SCAN+rVV10 gives ordered Ti₅Si₀.₅Ge₀.₅ [#12] (remark: doubtful: it includes the strain energy of another functional's geometry) a ΔE_mix vs. Cmmm Ti₅Si and Cmmm Ti₅Ge of 1.006 meV per atom.